LaInCaTe3 [Cmcm] by BEEF-vdW (remark: doubtful: it includes the strain energy of another functional's geometry) => formation energy -1.10 eV per atom